Calculated properties

tetragonal AgVF6 [P4_2/mcm, tetragonal], electrons as charge carriers | r²SCAN + spin-orbit coupling (remark: The undoped crystal's own electrons and holes change the coefficient by 10 μV/K or more up to 10¹⁹ per cm³ at 900 K, and the second set's often at heavier doping and lower temperature too. Those values, of which some even have their sign reversed, hang on the gap, and on giving electrons and holes the same relaxation time. r2SCAN usually makes a gap too narrow. HSE06 gives these bands a gap of 2.40 eV; The electrons are so heavy that they may hop rather than move in bands, which the calculation assumes) | Seebeck coefficient at 900 K (doping 1e+18 per cm³) 472 μV/K | Seebeck coefficient at 900 K (doping 1e+19 per cm³) -288 μV/K | Seebeck coefficient at 900 K (doping 1e+20 per cm³) -519 μV/K | Seebeck coefficient at 900 K (doping 1e+21 per cm³) -326 μV/K
cubic RhAsTe [P2_13, cubic] | r²SCAN | strongest infrared line 245 cm-1 | strongest infrared line's intensity 685 km/mol | total infrared intensity 840 km/mol | highest polar longitudinal frequency 264 cm-1
monoclinic Mg2TaN3 [C2/c, monoclinic] | r²SCAN | strongest infrared line 311 cm-1 | strongest infrared line's intensity 2706 km/mol | total infrared intensity 7817 km/mol | highest polar longitudinal frequency 854 cm-1
monoclinic MnCr2S4 [C2/m, monoclinic] | r²SCAN | mean linear thermal expansion at 300 K 11.0 ppm/K | mean linear thermal expansion from 300 to 1000 K 11.8 ppm/K | fully quasi harmonic thermal expansion at 300 K 11.4 ppm/K | mean Gruneisen parameter at 300 K 1.07 | thermal pressure at 300 K 2.3 MPa/K | zero point swelling 0.59 % of volume